First-principles data

In₂BiSbO₄ in P2/m by TM (remark: doubtful: it includes the strain energy of another functional's geometry) -> alloy formation enthalpy from the R3̄m parent compounds InBiO₂ and InSbO₂ -3.379 meV atom⁻¹